Computed values

La2Cu7Ga3 [P2/m] | DFT-r2SCAN | elastic constant C44: 44.0 GPa | elastic constant C55: 38.3 GPa | elastic constant C66: 60.8 GPa | elastic constant C15: -0.5 GPa | elastic constant C25: 4.6 GPa | elastic constant C35: -1.0 GPa
MnRhZnGa [F-43m] | DFT-r2SCAN (remark: elastically unstable) | elastic constant C11: 144 GPa | elastic constant C12: 153 GPa | elastic constant C44: 111 GPa
Sr2Ir2GaSi [P4mm] | DFT-r2SCAN | elastic constant C11: 170 GPa | elastic constant C12: 46.2 GPa | elastic constant C13: 24.7 GPa | elastic constant C33: 32.3 GPa | elastic constant C44: 30.7 GPa | elastic constant C66: 73.4 GPa
C15H12Br2O [Cc] | r2SCAN+rVV10 | elastic constant C46: 1.6 GPa